Calculated properties

Within perturbation theory (r²SCAN), rhombohedral ZnInPS [R3m, #160] is found to have an electronic contribution to the dielectric constant as entered in AMSET of 7.3. Within r²SCAN+rVV10, orthorhombic Hf3AlN [Cmcm, #63] is found to have a width of the energy window where the principal components of Re ε differ in sign of 0.00 eV, a C* value in CIELAB colour space of 3, a lightness in CIE L*a*b* colour space of 75, an a* value of 0.00, a colour coordinate b* of 3 and a lowest principal plasma energy of 1.88 eV.